DFT results

Ca-Au-Zn compound Ca₃Au₃Zn₂ in Cmcm, #63
functional: r²SCAN
ωp: 3.87 eV
Fermi velocity vF (rms): 5.45 ×10⁵ m/s
product of electrical resistivity ρ and carrier mean free path λ: 19.6 ×10⁻¹⁶ Ω m²
lowest Drude plasma frequency: 2.97 eV
ħω_p (max): 4.54 eV
figure of merit ρλ along the optimal transport axis: 14.5 ×10⁻¹⁶ Ω m²

Fe-Rh-Al compound Fe₃Rh₁₂Al in P4/mmm, #123
functional: r²SCAN
ωp: 4.10 eV
Fermi velocity vF (rms): 3.26 ×10⁵ m/s
product of electrical resistivity ρ and carrier mean free path λ: 10.8 ×10⁻¹⁶ Ω m²
lowest Drude plasma frequency: 3.11 eV
ħω_p (max): 4.51 eV
figure of merit ρλ along the optimal transport axis: 9.15 ×10⁻¹⁶ Ω m²